The band of the Si-H stretch of SiH2 bonded to C and Ge (2 modes per cell) at the reacting site after the step SiH3CH3(g) → SiH2CH3* + H* (at two bonded surface atoms (bare Ge and bare Ge)) on (110)-oriented silicon with hydrogen surface termination outside the reaction site (in-plane cell area of 1.3 nm²) was studied in DFT (PBEsol) (remark: not checked against measurements; the product may have lower forms), where its surface-normal component of the infrared intensity per cell equals 3.1 km/mol.